Calculated properties

free-standing 6-cation-layer (10-11) slab of hexagonal P-3m1 La2O3, indexed on a 3.9 × 3.9 × 6.1 Å cell, 2×1 cell, with 5 H2O taken up on each face per 55 Å² cell / one-shot HSE06 on r²SCAN+rVV10 orbitals and geometries (remark: not checked against measurements) / ΔE vs. bulk hexagonal (P-3m1) plus isolated H2O at 0 K: -236.3 meV per cation